{"compound": "tetragonal ordered Zr₀.₅Ti₀.₅N", "space_group": "No. 123", "system": "Hf(Zr), Hf doping level: 25%", "method": "DFT (PBEsol)", "density of states within about 0.4 eV of the Fermi level [states/eV per atom]": 0.419}
{"compound": "Fe6PtPd", "space_group": "P4/mmm", "system": "Ru substituting for Fe (next to 8 Fe and 4 Pt), 16.7% Ru", "method": "r2SCAN meta-GGA", "density of states within about 0.4 eV of the Fermi level [states/eV per atom]": 0.960, "spin polarisation near the Fermi level [%]": -34.98, "net spin moment of the cell [μB]": 16.19, "largest spin moment on one atom [μB]": 2.981}
{"compound": "orthorhombic MgCuAl₂", "space_group": "No. 63", "system": "Cd(Mg), 1 of 12 replaced", "method": "r²SCAN+D3(BJ)-ATM", "density of states within about 0.4 eV of the Fermi level [states/eV per atom]": 0.249}
{"compound": "orthorhombic Sr₂CuO₃", "space_group": "No. 71", "system": "Y(Sr), Y doping level: 25%", "method": "r2SCAN meta-GGA", "remark": "doubtful", "density of states within about 0.4 eV of the Fermi level [states/eV per atom]": 0.237}